At the DFT-r2SCAN level, an O atom (bonded to 3 In; 3.67 Å from the defect) at an O vacancy holding two H (charge +2; as one H on metal and a hydroxyl; the missing O was bonded to 2 In, 1 Ga and 1 Zn; nearest metals Ga at 2.0 Å, In at 2.2 Å, Zn at 2.5 Å, In at 2.5 Å and Zn at 3.2 Å) in amorphous InGaZnO$_4$ (a-InGaZnO$_4$) (remark: such values missed their lab check; a learned potential made the glass) shows a nuclear quadrupole coupling constant C_Q of ¹⁷O of 5.45 MHz and an EFG asymmetry parameter η of 0.44.